Simulation summary

HgPF₆Br in P1, two-dimensional crystal, 2 layers / GLLB-SC (remark: doubtful) / hole effective mass (harmonic mean over directions): 0.890 m_0
Al₄B₂N₂As₃P in P1 / r2SCAN meta-GGA / hole effective mass (harmonic mean over directions): 0.369 m_0 / mixing energy relative to Al₂BNP₂ and Al₂BNAs₂ in the Cm structure: -0.443 meV atom⁻¹
SiS2 in P21/c / DFT-LDA / hole effective mass (harmonic mean over directions): 1.240 m_0 / Hill-averaged shear modulus GH: 11.58 GPa / E_Hill: 29.58 GPa / ν (Hill average): 0.277
CuSbSF₂ in Cmcm / r2SCAN meta-GGA / hole effective mass (harmonic mean over directions): 2.602 m_0
InRhBr₆ in C2 / vdW-DF-cx (remark: doubtful) / hole effective mass (harmonic mean over directions): 1.873 m_0
Ba₄Mg₄Bi₂SbAsH₄ in Pm / DFT-LDA / hole effective mass (harmonic mean over directions): 0.338 m_0
ZnHg₂In₃P₃S₃ in Cm / WC / hole effective mass (harmonic mean over directions): 0.154 m_0
AsSe₂ in C2/m, two-dimensional crystal, 2 layers / r2SCAN+rVV10 / hole effective mass (harmonic mean over directions): 0.282 m_0
zirconium disulfide in R3̄m, two-dimensional crystal, 3 layers / vdW-DF3-opt1 / hole effective mass (harmonic mean over directions): 0.256 m_0
Zn₆S₂TeSe₃ in P1 / DFT (PBEsol) / hole effective mass (harmonic mean over directions): 0.281 m_0 / mixing energy relative to Zn₃SSe₂ and Zn₃STe₂ in the Cc structure: 7.642 meV atom⁻¹
Ba₃In₂O₄S₂ in I4/mmm / r2SCAN+D3(BJ)-ATM / hole effective mass (harmonic mean over directions): 0.611 m_0
MgZn3Se2TeS in Cm / HSE06 hybrid DFT / hole effective mass (harmonic mean over directions): 0.367 m_0 / mixing energy relative to MgZn₃Se₂Te₂ and MgZn₃Se₂S₂ in the Cmm2 structure: 16.12 meV atom⁻¹